Calculated properties

| Crystal | Space group | Method | Remark | Enthalpy of mixing ΔH_mix from the C2/m end members Y2Mg3Si2 and Y2Mg3Ge2 [meV/atom] |
|---|---|---|---|---|
| Y4Mg6SiGe3 | P1 | HSE06 | doubtful: it includes the strain energy of another functional's geometry | 1.343 |